ZnHfN2 in P3m1, trigonal by HSEsol => total magnetic moment per atom 0.00 μB/atom
Co8CrTi4Si16O51 in P1, triclinic by r2SCAN+U+rVV10 => V/N 14.2 Å³ per atom
Cs2HfO3 in Cmcm, orthorhombic, ion: Cu, by: interstitial, directions: 1 by HSE06 (on a learned potential's structures, which DFT didn't relax again where its forces were small, with any size correction from that potential's own relaxations, and in HSE06's lattice) (remark: here with no correction for the supercell's size) => HSE06 diffusion barrier for interstitial copper along the most favourable path 1.07 eV
AgTaF8 in Cmcm, orthorhombic by r²SCAN => clamped-ion permittivity ε_∞ computed with the r2SCAN functional 2.88
LiCa2YMg2S6 in C2/m, monoclinic by DD-RSH-CAM with spin-orbit coupling => calculated E_g^dir − E_g (DD-RSH-CAM) 0.62 eV
Sr3Ti4O11 in Cmmm by r²SCAN => theoretical density 4.95 g/cm^3, E_compound − E_competing phases 28 meV per atom, atomisation energy per atom 6.48 eV per atom
Ru2ZrSi in Fm-3m, cubic by r²SCAN => formation energy from the elements -0.79 eV per atom
CaBi2O6 in P321, trigonal by r²SCAN => total magnetic moment per atom 0.00 μB/atom
Ir2BeSi in P4/mmm, tetragonal by r²SCAN => shear modulus of elasticity 108 GPa, tensile modulus 288 GPa
Sr2CuNi2V3O12 in C2/c, monoclinic by r2SCAN+U => shear modulus of elasticity 50 GPa, tensile modulus 130 GPa
Sc2HfFe5Co in P-3m1 by r²SCAN => mean formation energy of a set of vacancies 2.89 eV
AlB3O6 in P63/mmc by r2SCAN+rVV10 => theoretical density 2.29 g/cm^3, E_compound − E_competing phases 87 meV per atom, atomisation energy per atom 6.66 eV per atom
CsTb7Ni4Cu12Si14Sb2 in P4mm, tetragonal by r²SCAN (remark: 4f moments left out) => total magnetic moment per atom 0.00 μB/atom
CsLiO in P4/nmm, tetragonal by rev-vdW-DF2 => total magnetic moment per atom 0.00 μB/atom
(210) GdAl3 surface in Pm-3m, cubic by r²SCAN => work function Φ 3.38 eV
(110) LiGeB6 surface in Cmce, orthorhombic by GGA-PBEsol => E_surf 2.46 J/m^2